First-principles data

SOGGA run on As4 La8 P1 Sb3 in No. 139, ε_[001] = +1.5%, uniaxial finished: energy relative to the unstrained cell = 3.045 meV/atom, uniaxial stress, positive in tension = 2.200 GPa
DFT-r2SCAN run on CrMn3Ni2 in Amm2 finished: lattice constant a = 4.028 Å, lattice constant b = 2.416 Å, lattice constant c = 12.98 Å, density = 8.786 g/cm³, mean distance to the nearest neighbour = 2.413 Å, shortest distance from Mn to its first shell of neighbours = 2.408 Å
r2SCAN+rVV10 run on FrAgSnCl2F4 in C2, +0.8% biaxial strain in the (001) plane finished: mean electron mass = 0.58 m_e
MS1 run on Al2 Ge1 Se1 in No. 122, -1.6% biaxial strain parallel to (001) finished: calculated band gap = 1.5 eV
DFT-HSE06 run on Ta3VCo2 in Fmm2, +1% uniaxial strain along [001] finished: density of states within about 0.2 eV of the Fermi level = 0.568 states/eV per atom
rMS-RPBEl run on As2 Ba3 P1 in No. 189 finished: energy of formation = -1.1 eV/atom
DFT-PBEsol run on Ga1 Mg2 Y3 in No. 164 finished: energy of formation = -0.3 eV/atom
DFT-r2SCAN run on Br1 Eu2 P1 in No. 166, ε_[11-20] = -1%, uniaxial finished: net moment = 3.5 μB/atom
DFT-PBEsol run on aluminium niobate in No. 18, +0.5% biaxial strain parallel to (100) (remark: without LO-TO splitting) finished: top optical phonon = 816 cm-1
DD-r2SCANH run on Cd3 S2 Se4 Zn3 in No. 6 finished: calculated smallest direct gap = 1.965 eV
DFT-PBEsol run on Co5 Ir1 Sc6 in No. 65, ε_[001] = +1.5%, uniaxial finished: density of states within about 0.4 eV of the Fermi level = 0.498 states/eV per atom, spin polarisation near the Fermi level = 8.33 %, largest spin moment on one atom = 0.287 μB, energy relative to the unstrained cell = 1.008 meV/atom, uniaxial stress, positive in tension = 1.641 GPa
DFT-HSE06 run on Al1 As1 Ga3 P2 Sb1 in No. 1 finished: longest distance from P to its first shell of neighbours = 2.436 Å